DFT results

- TiTaMo (Cmcm): r²SCAN Ti 3d orbital occupancy per atom 2.9, centre of gravity of the occupied Ti 3d states with respect to the Fermi energy -1.21 eV, Ta 5d orbital occupancy per atom 3.9, centre of gravity of the occupied Ta 5d states with respect to the Fermi energy -1.96 eV, Mo 4d orbital occupancy per atom 5.4, centre of gravity of the occupied Mo 4d states with respect to the Fermi energy -1.89 eV
- SrNiIrSn$_2$ (No. 119): r²SCAN Ni 3d orbital occupancy per atom 8.9, centre of gravity of the occupied Ni 3d states with respect to the Fermi energy -1.93 eV, Ir 5d orbital occupancy per atom 8.3, centre of gravity of the occupied Ir 5d states with respect to the Fermi energy -2.69 eV, Sn 5s orbital occupancy per atom 1.5, centre of gravity of the occupied Sn 5s states with respect to the Fermi energy -7.98 eV